{"formula": "Ti4InC2As", "sg": "P-6m2", "xc": "r2SCAN", "average Bader volume per Ti atom [Å^3]": 9.6, "average Bader volume per In atom [Å^3]": 26.4, "average Bader volume per C atom [Å^3]": 13.8, "average Bader volume per As atom [Å^3]": 20.9}
{"formula": "Nb3W2Mo3", "sg": "Immm", "xc": "r2SCAN", "ΔHf [eV atom⁻¹]": -0.07}
{"formula": "Nb6WRh", "sg": "Pm-3", "xc": "r2SCAN", "R at λ = 450 nm [%]": 63, "R at λ = 550 nm [%]": 66, "R at λ = 633 nm [%]": 67, "R at λ = 650 nm [%]": 67}
{"formula": "Ag3Mn4ZrO12", "sg": "Im-3", "xc": "r2SCAN+U", "density of electronic states at εF [per eV per atom]": 0.18}
{"formula": "Y2MnRh3", "sg": "R-3m", "xc": "r2SCAN", "bulk modulus B0 [GPa]": 133}
{"formula": "Ti6InGe", "sg": "Amm2", "xc": "r2SCAN", "EFG Vzz (In) [×10²¹ V/m²]": 1.01, "η of the EFG at In": 0.05, "In quadrupolar coupling magnitude [MHz]": 18.8, "highest-frequency In NQR line [MHz]": 3.13, "EFG Vzz (Ge) [×10²¹ V/m²]": -1.93, "η of the EFG at Ge": 0.85}
{"formula": "KLaGeSe4", "sg": "P21", "xc": "r2SCAN+rVV10 shifted to the HSE06 gap", "refractive index at 589 nm approximately along c*": 2.45, "index of refraction at 4° to the a-axis for a wavelength of 589 nm": 2.60, "refractive index n along [010] at λ = 589 nm": 2.61}
{"formula": "RbCuUTe3", "sg": "Cmcm", "xc": "r2SCAN+rVV10", "unsigned on-site spin magnetic moment (U, w/ SOC) [Bohr magnetons]": 2.03}
{"formula": "Pt5TlSi", "sg": "P4/mmm", "xc": "r2SCAN", "bulk modulus B0 [GPa]": 207}
{"formula": "ordered In0.6Ga0.4", "sg": "C2/c", "xc": "r2SCAN", "EFG Vzz (Ga) [×10²¹ V/m²]": -4.15, "η of the EFG at Ga": 0.46, "Ga quadrupolar coupling magnitude [MHz]": 17.2, "highest-frequency Ga NQR line [MHz]": 8.89}
{"formula": "NiPdCuGa", "sg": "I-4m2", "xc": "r2SCAN", "Pd quadrupolar coupling magnitude [MHz]": 75.0, "highest-frequency Pd NQR line [MHz]": 22.5, "EFG Vzz (Cu) [×10²¹ V/m²]": -2.02, "η of the EFG at Cu": 0.00, "Cu quadrupolar coupling magnitude [MHz]": 10.7, "highest-frequency Cu NQR line [MHz]": 5.37}
{"formula": "Ba2Au3As", "sg": "Fmmm", "xc": "r2SCAN", "unscreened free-electron (Drude) plasma energy [eV]": 2.77, "minimum principal-axis bare plasma energy ħω_p,min [eV]": 1.13, "lowest plasmon energy [eV]": 10.46, "solar-weighted absorptance of an optically thick sample [%]": 55, "daylight transmission at 10 nm thickness [%]": 40, "width of the hyperbolic frequency range [eV]": 0.00}